Task: estimate the transition-state theory on r2SCAN+rVV10 result for the reaction O-[C3H9Si]* + Si(OH)(OtBu)3 → O-Si(OtBu)3* + [C3H9Si]OH (Si(OH)(OtBu)3 = tris(tert-butoxy)(hydroxy)silane) at a full inhibitor layer of (dimethylamino)trimethylsilane (bound by SiMe3(NMe2) + H* → SiC3H9* + C2H7N; 2.8 per nm²) on amorphous SiO2 with 4.1 OH/nm² (1.45 nm² supercell, gas pressure 10 Pa) (remark: not checked against measurements; from a constrained structure, not a true saddle; one patch of a glass that a learned potential made; the final products' energy is unknown; the slab has a lower form; with estimated vibrations).
Answer: log10 of the net rate per site in s⁻¹ at 150 °C, ignoring competing reactions -38.1, log10 of the net rate per site in s⁻¹ at 250 °C, ignoring competing reactions -31.5 and log10 of the net rate per site in s⁻¹ at 350 °C, ignoring competing reactions -26.9

Q: What does transition-state theory on r2SCAN+rVV10 give for the reaction MoCl5 → MoCl4* + Cl* at a full inhibitor layer of butanal (bound by butanal → C4H7O* + ½ H2; 6.1 per nm²), less one molecule per cell, on clean Co(0001) surface (1.47 nm² supercell, gas pressure 10 Pa) (remark: not checked against measurements; a higher saddle may lie on the way; its electronic state is in doubt; no saddle was found; the adsorbed precursor is ionized, so this holds only at about one per cell; the inhibitors move aside, over an unknown barrier; the product can fall back, so it assumes a further step that takes 1 s; the products lie above the transition state; the rate leaves out the wait in a deeper state, so may be far too fast; the reference layer relaxed to a lower form; with estimated vibrations)?
A: The log10 of the net rate per site in s⁻¹ at 250 °C, ignoring competing reactions is -7.3, the log10 of the net rate per site in s⁻¹ at 400 °C, ignoring competing reactions is -8.8 and the log10 of the net rate per site in s⁻¹ at 550 °C, ignoring competing reactions is -9.7.

Q: What does transition-state theory on rev-vdW-DF2//r2SCAN+rVV10 give for the reaction Hf(NMe2)4 → C8H23HfN4* + H* (by C-H scission; Hf(NMe2)4 = tetrakis(dimethylamido)hafnium) at a full inhibitor layer of butylsilane (bound by SiH3(nBu) → SiC4H10* + H2; 6.3 per nm²) on clean Ru(0001) surface (1.57 nm² supercell, gas pressure 10 Pa) (remark: not checked against measurements; a surface atom is drawn up, over an unknown barrier; from a constrained structure, not a true saddle; the final products' energy is unknown; the inhibitors move aside, over an unknown barrier; the reference layer relaxed to a lower form; with estimated vibrations)?
A: The log10 of the net rate per site in s⁻¹ at 150 °C, ignoring competing reactions is -87.5, the log10 of the net rate per site in s⁻¹ at 250 °C, ignoring competing reactions is -72.1 and the log10 of the net rate per site in s⁻¹ at 350 °C, ignoring competing reactions is -61.6.

Q: What does transition-state theory on r2SCAN+rVV10 give for the reaction [C6H5N]H* + AlH3(NMe3) → [C6H5N]AlH2(NMe3)* + H2 (AlH3(NMe3) = trihydrido(trimethylamine)aluminium) at a full inhibitor layer of aniline (bound by aniline → C6H6N* + ½ H2; 5.4 per nm²) on clean Cu(111) surface (1.48 nm² supercell, gas pressure 10 Pa) (remark: not checked against measurements; from a constrained structure, not a true saddle; the final products' energy is unknown; with estimated vibrations)?
A: The log10 of the net rate per site in s⁻¹ at 150 °C, ignoring competing reactions is -48.7, the log10 of the net rate per site in s⁻¹ at 250 °C, ignoring competing reactions is -39.4 and the log10 of the net rate per site in s⁻¹ at 350 °C, ignoring competing reactions is -33.1.

Q: What does transition-state theory on optB88-vdW//r2SCAN+rVV10 give for the reaction [C6H6N]* + WCl5 → Cl* + [C6H6N]WCl4 at a full inhibitor layer of aniline (bound by aniline → C6H6N* + ½ H2; 4.5 per nm²) on TiN(100) (clean surface) (1.78 nm² supercell, gas pressure 10 Pa) (remark: not checked against measurements; from a constrained structure, not a true saddle; in the adsorbed product the ligand only bridges to the surface; its electronic state is in doubt; the adsorbed precursor is ionized, so this holds only at about one per cell; the separated products may be too high; the top may be a constrained point on the way into the layer; with estimated vibrations)?
A: The log10 of the net rate per site in s⁻¹ at 250 °C, ignoring competing reactions is -13.8, the log10 of the net rate per site in s⁻¹ at 400 °C, ignoring competing reactions is -11.3 and the log10 of the net rate per site in s⁻¹ at 550 °C, ignoring competing reactions is -9.6.

Task: estimate the transition-state theory on ωB97M-V//r2SCAN+rVV10 result for the reaction FC6H4NH2* → FC6H4NH2 at a full inhibitor layer of FC6H4NH2 (bound by FC6H4NH2 + OH* → C6H5NF* + H2O; 3.3 per nm²) on amorphous HfO2 with 6.7 OH/nm² (1.19 nm² surface unit cell) (remark: r2SCAN+rVV10 missed its lab check on layers' densities and losses; one patch of a glass that a learned potential made; the saddle may be that of another motion).
Answer: log10 of the net rate per site in s⁻¹ at 150 °C, ignoring competing reactions 2.6, log10 of the net rate per site in s⁻¹ at 250 °C, ignoring competing reactions 5.5, log10 of the net rate per site in s⁻¹ at 350 °C, ignoring competing reactions 7.5 and log10 of the net rate per site in s⁻¹ at 450 °C, ignoring competing reactions 8.8

Task: estimate the transition-state theory on optB88-vdW//r2SCAN+rVV10 result for the reaction SiMe2(tBu)(NMe2) → C8H20NSi* + H* (by C-H scission; SiMe2(tBu)(NMe2) = (tert-butyl)(dimethylamino)dimethylsilane) on bare W(110) (1.13 nm² cell, gas at 10 Pa) (remark: r2SCAN+rVV10 missed its lab check on sticking probabilities; assumes that the H is carried off).
Answer: log10 of the net rate per site in s⁻¹ at 150 °C, ignoring competing reactions 3.9, log10 of the net rate per site in s⁻¹ at 250 °C, ignoring competing reactions 2.6, log10 of the net rate per site in s⁻¹ at 350 °C, ignoring competing reactions 1.7 and log10 of the net rate per site in s⁻¹ at 450 °C, ignoring competing reactions 1.0

Task: estimate the transition-state theory on HSE06-D3(BJ)//r2SCAN+rVV10 result for the reaction C6H15Si* + H2 → C6H16Si + H* at a full inhibitor layer of butyl(dimethylamino)dimethylsilane (bound by SiMe2(nBu)(NMe2) + H* → SiC6H15* + C2H7N; 2.7 per nm²) on amorphous Al2O3 with 7.2 OH/nm² (1.11 nm² supercell, gas pressure 10 Pa) (remark: r2SCAN+rVV10 missed its lab check on layers' densities and losses; one patch of a glass that a learned potential made; the slab has a lower form; with estimated vibrations).
Answer: log10 of the net rate per site in s⁻¹ at 150 °C, ignoring competing reactions -24.3, log10 of the net rate per site in s⁻¹ at 250 °C, ignoring competing reactions -19.2, log10 of the net rate per site in s⁻¹ at 350 °C, ignoring competing reactions -15.7 and log10 of the net rate per site in s⁻¹ at 450 °C, ignoring competing reactions -13.2

Task: estimate the transition-state theory on r2SCAN+rVV10 result for the reaction Mo(CO)6 → MoC4O4* + CO* + CO* on bare WC(0001), ending in W (0.88 nm² cell, gas at 10 Pa) (remark: this method missed its lab check on sticking probabilities; a higher saddle may lie on the way; an upper limit; no saddle was found; other bonds change too).
Answer: log10 of the net rate per site in s⁻¹ at 150 °C, ignoring competing reactions 4.2, log10 of the net rate per site in s⁻¹ at 250 °C, ignoring competing reactions 4.2, log10 of the net rate per site in s⁻¹ at 350 °C, ignoring competing reactions 4.1 and log10 of the net rate per site in s⁻¹ at 450 °C, ignoring competing reactions 4.1

Q: What does transition-state theory on r2SCAN+rVV10 give for the reaction Ru(cymene)* + H2 → RuH(cymene)* + H* (with that H on an atom that held the fragment) on amorphous MoO3 with 4.1 OH per nm² (a model of molybdenum's native oxide), carrying the product of Ru(cymene)(chd) → Ru(cymene)* + chd (1.46 nm² cell, gas at 10 Pa) (remark: not checked against measurements; a lower path may exist; from a constrained structure, not a true saddle; includes a rearrangement of the surface; one patch of a glass that a learned potential made; the precursor's own reaction is doubtful; the product can fall back, so it assumes a further step that takes 1 s; with estimated vibrations)?
A: The log10 of the net rate per site in s⁻¹ at 150 °C, ignoring competing reactions is -8.4, the log10 of the net rate per site in s⁻¹ at 250 °C, ignoring competing reactions is -8.8, the log10 of the net rate per site in s⁻¹ at 350 °C, ignoring competing reactions is -9.0 and the log10 of the net rate per site in s⁻¹ at 450 °C, ignoring competing reactions is -9.1.

Task: estimate the transition-state theory on optB88-vdW//r2SCAN+rVV10 result for the reaction [C6H13S]* + Mo(CO)6 → [C6H13S]Mo(CO)5* + CO at a full inhibitor layer of hexanethiol (bound by HexSH → C6H13S* + ½ H2; 5.9 per nm²) on clean Mo(110) surface (1.54 nm² supercell, gas pressure 10 Pa) (remark: not checked against measurements; from a constrained structure, not a true saddle; the final products' energy is unknown; the top may be a constrained point on the way into the layer; with estimated vibrations).
Answer: log10 of the net rate per site in s⁻¹ at 150 °C, ignoring competing reactions -69.8, log10 of the net rate per site in s⁻¹ at 250 °C, ignoring competing reactions -57.1 and log10 of the net rate per site in s⁻¹ at 350 °C, ignoring competing reactions -48.4

Task: estimate the transition-state theory on optB88-vdW//r2SCAN+rVV10 result for the reaction HfCl4 → HfCl3* + Cl* at a full inhibitor layer of 3-hexyne (bound by hexyne → C6H9* + ½ H2; 3.2 per nm²) on clean c-TaN(100), distorted (1.54 nm² supercell, gas pressure 10 Pa) (remark: not checked against measurements; from a constrained structure, not a true saddle; its electronic state is in doubt; the ideal slab's distortion is peculiar to this cell; the inhibitors move aside, over an unknown barrier; the product can fall back, so it assumes a further step that takes 1 s; with estimated vibrations).
Answer: log10 of the net rate per site in s⁻¹ at 150 °C, ignoring competing reactions -20.8, log10 of the net rate per site in s⁻¹ at 250 °C, ignoring competing reactions -19.5 and log10 of the net rate per site in s⁻¹ at 350 °C, ignoring competing reactions -18.7

Q: What does transition-state theory on rev-vdW-DF2//r2SCAN+rVV10 give for the reaction Ru(tmm)(CO)3 → C7H5O3Ru* + H* (by C-H scission, and then H2O leaves to the gas; Ru(tmm)(CO)3 = tricarbonyl(trimethylenemethane)ruthenium) at a full inhibitor layer of (dimethylamino)trimethylsilane (bound by SiMe3(NMe2) + H* → SiC3H9* + C2H7N; 2.8 per nm²) on OH-covered wurtzite CoO(0001) (5.7 bridging OH/nm²) as a model for the native oxide on Co (1.40 nm² supercell, gas pressure 10 Pa) (remark: not checked against measurements; an unconfirmed saddle; this method nearly closes the oxide's gap; with estimated vibrations)?
A: The log10 of the net rate per site in s⁻¹ at 150 °C, ignoring competing reactions is -38.5, the log10 of the net rate per site in s⁻¹ at 250 °C, ignoring competing reactions is -30.6 and the log10 of the net rate per site in s⁻¹ at 350 °C, ignoring competing reactions is -25.2.

Q: What does transition-state theory on optB88-vdW//r2SCAN+rVV10 give for the reaction O-H* + HfCl4 → O-HfCl3* + HCl at a full inhibitor layer of (dimethylamino)trimethylsilane (bound by SiMe3(NMe2) + H* → SiC3H9* + C2H7N; 3.0 per nm²) on hydroxylated m-ZrO2(-111) surface (4.5 bridging OH/nm²) (1.33 nm² supercell, gas pressure 10 Pa) (remark: not checked against measurements; from a constrained structure, not a true saddle; the separated products may be too high; the top may be a constrained point on the way into the layer; with estimated vibrations)?
A: The log10 of the net rate per site in s⁻¹ at 350 °C, ignoring competing reactions is -12.6.